Computed values

According to r²SCAN, a (001) film of VSiO3 (about 10 Å thick (on the ordered crystal's own axes), with Se for the outermost O) has a total magnetic moment per atom of 0.50 μ_B/atom.

According to MACE-MPA-0 (machine-learned potential), a neutral lanthanum vacancy in AlCrLa<sub>3</sub>S<sub>7</sub> (P6<sub>3</sub>, No. 173) (24-atom cell, from the pure elements) has an energy of formation of 5.02 eV.

According to BEEF-vdW, the (010) surface of HfNb2MoC4 (C2/m) (6.3 Å film) (remark: doubtful: it includes the strain energy of another functional's geometry) has a surface energy per unit area of 2.95 J/m^2.

According to vdW-DF2, cadmium incorporated on the lithium sublattice in ZnLiRbO<sub>2</sub> (I-4m2, No. 119) (1 in 5) (remark: doubtful: it includes the strain energy of another functional's geometry) has an energy of substitution of 4.23 eV.